r2SCAN+U gives Ni2Cr2Ge2O9 (No. 165) a formation enthalpy of -1.87 eV/atom.
r²SCAN gives Y4GaS3 (No. 139) a formation enthalpy of -1.94 eV/atom.
r²SCAN predicts that ZnBe3Se4 (No. 121) has a formation enthalpy of -0.90 eV/atom.
r2SCAN+rVV10 predicts that Sr3ThTl2Pb6 (No. 164) has a formation enthalpy of -0.42 eV/atom.
r2SCAN+rVV10 predicts that Na4Ag2PbBr4Cl4 (No. 139) has a formation enthalpy of -1.41 eV/atom.
r²SCAN predicts that Sc3Ge2Se3 (No. 139) has a formation enthalpy of -1.43 eV/atom.
r²SCAN predicts that LiLaMg2 (No. 216) has a formation enthalpy of -0.09 eV/atom.
r2SCAN+rVV10 predicts that Zn2InOF5 (No. 65) has a formation enthalpy of -2.49 eV/atom.
HSE06 predicts that Sr3Ca2Ge2N6 (C2/c) has a formation enthalpy of -0.71 eV/atom.
rev-vdW-DF2 gives Tl2SrTe2 (No. 164) a formation enthalpy of -0.84 eV/atom.
HSE06 predicts that Zn2AlTaN4 (No. 121) has a formation enthalpy of -0.79 eV/atom.
r²SCAN predicts that ScAlO3 (No. 62) has a formation enthalpy of -3.55 eV/atom.
vdW-DF3-opt2 predicts that Cs2NaS (No. 194) has a formation enthalpy of -0.80 eV/atom.
r²SCAN gives Gd2BiO2 (I4/mmm) a formation enthalpy of -2.87 eV/atom.
HSE06+D3 predicts that SiTe (No. 62) has a formation enthalpy of 0.17 eV/atom.
r2SCAN+rVV10 predicts that SbClF6 (No. 12) has a formation enthalpy of -1.91 eV/atom.